Calculated properties

When MoTaB₂ (space group C2/m, No. 12) is calculated with DFT-PBEsol, the volume is 10.6 Å³/atom. When Al₂Mo₂O₁₂As (100) (space group C2/c, No. 15) (on: anion) is calculated with r²SCAN+U, the adsorption energy of H on an anion is -2.51 eV. We ran r²SCAN+rVV10 on W2Te2SeS (space group P21/c) and found that its density is 8.98 g/cm³, its energy above competing phases is 32 meV/atom and its cohesive energy is 5.00 eV/atom. We ran r²SCAN+rVV10 on stannite CoCu₂SiS₄ and found that its largest atomic moment is 2.26 μB, its magnetisation is 0.00 T and its lead of parallel spins over the best other order is -27 meV per magnetic atom. We ran DFT-r2SCAN on neutral Vac_{Nd} in Nd₂₈C₂O₄₁ (space group P3, No. 143) (remark: 4f moments left out) and found that its change of the net moment by a vacancy is 1 μB. When ScGa2AlO6 (space group Pna21) is calculated with DFT-r2SCAN, the volume is 10.5 Å³/atom. We ran DFT-r2SCAN on Ni3ZnGaAl (space group Amm2) and found that its density is 7.97 g/cm³, its energy above competing phases is 12 meV/atom, its cohesive energy is 4.08 eV/atom and its states at Fermi level is 0.47 per eV per atom. When CsCl-type GaNi (compare: structure) is calculated with DFT (LDA), the computed band gap in LDA is 0.00 eV. When IrS2 (space group P-3m1) is calculated with DFT-r2SCAN, the bulk modulus is 69 GPa. We ran DFT-r2SCAN on KSH (211̄) (space group P2₁/m, No. 11) and found that its surface energy is 0.19 J/m2. We ran RPBE on Ni₂₁Sc₂B₆ (111) (space group Fm3̄m, No. 225) and found that its adsorption energy of H by RPBE is -0.56 eV, its adsorption energy of OH by RPBE is -0.87 eV and its adsorption energy of H less that of OH by RPBE is 0.31 eV. We ran the study of adsorption in HSE06+D4 (starting from r²SCAN+D4's structures) on SiSe₂ (100) (space group Fdd2, No. 43) (slab: large) and found that its adsorption energy of CO by HSE06+D4 is -0.06 eV. We ran r²SCANh on Ga₁₄InSbO₂₄ (space group P1, No. 1) and found that its net magnetic moment is 0.00 μB/atom. When RuCo (space group Pmma, No. 51) is calculated with DFT-r2SCAN, the density is 10.95 g/cm³, the energy above competing phases is 183 meV/atom, the cohesive energy is 5.33 eV/atom and the states at Fermi level is 0.98 per eV per atom. When Ta2CS (space group P3m1) is calculated with DFT-r2SCAN, the formation energy is -0.81 eV/atom. We ran DFT-r2SCAN on the (101) surface of Rh5Ge3 (space group Pbam) and found that its surface energy is 1.75 J/m2. We ran DFT-r2SCAN on the (10-12) surface of LaPt4Hg (space group P63mc) and found that its surface energy is 1.26 J/m2. We ran DFT-HSE06 on BaGa2Se3S (space group Ama2) and found that its computed band gap is 3.00 eV. We ran DFT-r2SCAN on Ba3Ga4O6(AsO4)2 (space group P321) and found that its volume is 14.5 Å³/atom. When Zr₁₆Li₃₁N₃₁ (space group P3m1, No. 156) is calculated with DFT-r2SCAN, the net magnetic moment is 0.00 μB/atom. When AlHf₉Si₄ (space group Fmmm, No. 69) is calculated with DFT-r2SCAN, the density is 11.19 g/cm³, the energy above competing phases is 36 meV/atom, the cohesive energy is 6.39 eV/atom and the states at Fermi level is 0.36 per eV per atom. We ran r²SCAN+rVV10 on Ca2MgCo2Si2 (space group I4/mmm) and found that its computed band gap is 0.00 eV. When NdCoSi (space group P4/nmm) (elements: metals) is calculated with DFT-r2SCAN, the energy of the cheapest swap of two unlike atoms is 3.21 eV. When MgNa₂SbBr (space group P4/nmm, No. 129) is calculated with optB86b-vdW, the formation energy is -0.95 eV/atom. When La₄Ca₇Ge₆ (space group C2/m, No. 12) is calculated with DFT-r2SCAN, the density is 4.22 g/cm³, the energy above competing phases is 71 meV/atom, the cohesive energy is 3.86 eV/atom and the states at Fermi level is 0.21 per eV per atom. We ran DFT-r2SCAN on SnRa₂O₄ (space group I4/mmm, No. 139) and found that its density is 8.63 g/cm³, its energy above competing phases is -39 meV/atom and its cohesive energy is 5.00 eV/atom. When Be₈Zn₂PoTe₉ (space group P1, No. 1) is calculated with r²SCAN+rVV10, the shear modulus is 37 GPa and the Young's modulus is 92 GPa. When Bi3Sb2I2F13 (space group Cc) is calculated with r²SCAN+D4, the bulk modulus is 24 GPa. When HfCuCsSe₃ (130) (space group Cmcm, No. 63) is calculated with DFT-r2SCAN, the surface energy is 0.34 J/m2. We ran r²SCAN+rVV10 on Al₂LiTe₄ (space group P3̄m1, No. 164) and found that its bulk modulus is 27 GPa. When K₃Cs₉B₂₄O₄₀Br₄ (space group R3m, No. 160) is calculated with PBE0, the formation energy is -2.42 eV/atom. We ran r²SCAN+rVV10 on CaCs₂SiTe₄ (space group I4̄2m, No. 121) and found that its density is 4.46 g/cm³, its energy above competing phases is 56 meV/atom and its cohesive energy is 3.38 eV/atom.